Computed values

chalcopyrite CuBS2 (ε_biax = +3% in the (110) plane) was studied in r²SCAN+D3(BJ), where its volume equals 14.5 Å³/atom.

TiRuCN in Pmm2 was studied in r²SCAN+SOC, where its density of states within about 0.2 eV of the Fermi level equals 0.578 states/eV per atom and its mean Fermi velocity equals 2.115 10⁵ m/s.

Within PBEsol, Ga3AlAs3Sb in R3m is found to have a bulk modulus of 64 GPa.

Ga4BP4Sb in R3m (at 3 GPa) was studied in LDA, where its density of states within about 0.2 eV of the Fermi level equals 0.115 states/eV per atom.